Task: estimate the MACE-MPA-0 (machine-learned potential) result for Nb₂MoRu (P4/mmm).
Answer: lowest ω_opt(Γ) (< 0 if imaginary) 128.5 1/cm

Task: estimate the r2SCAN meta-GGA result for Cu₅Ge (C2/m) (-1.2% biaxial strain in the (100) plane).
Answer: a-axis lattice constant 8.139 Å, cell length b 3.648 Å, c lattice constant 5.056 Å, density 9.082 g cm⁻³, nearest-neighbor distance averaged over all atoms 2.497 Å and minimum first-shell distance around Cu 2.482 Å

Task: estimate the r2SCAN+rVV10 result for Fe2B (I4/mcm) (-1.2% biaxial strain in the (001) plane).
Answer: net spin moment 1.52 μ_B/atom
When unstrained Fe2B (I4/mcm) is measured, the saturation moment per atom is 1.27 μB (0 K, absolute saturation).

Task: estimate the DFT (PBEsol) result for AgInSeTe (R3m) (-1.2% biaxial strain in the (0001) plane).
Answer: density of electronic states g(E) within roughly 0.2 eV on either side of the Fermi level 0.283 states/eV per atom, ⟨v_F⟩ 3.494 10⁵ m/s, strain energy per atom 2.359 meV per atom and direction-averaged in-plane stress σ_ip (positive for tension) -0.936 GPa